formula, space group, system, functional, result
ZrFe3B2, P6/mmm, "nitrogen replacing boron (N_B), 1 of 12 replaced", HSE, average DOS within approximately ±0.4 eV of the Fermi level 0.406 states/eV per atom; spin polarization P close to the Fermi level 0.02 %; total spin magnetic moment of the cell 45.69 μ_B; maximum spin magnetic moment on a single atom 2.679 μ_B
Zr3Ti3NbN7, Cm, "oxygen replacing nitrogen (O_N) (site 1 of 7), 1 of 21 replaced", MACE-MPA-0 (machine-learned potential), substitution energy -1.78 eV